Simulation summary

According to DFT (PBEsol), GaAl₄BSb₆ [P3m1] has a lowest Γ-point phonon frequency excluding acoustic modes (imaginary reported as negative) of 31.37 cm-1.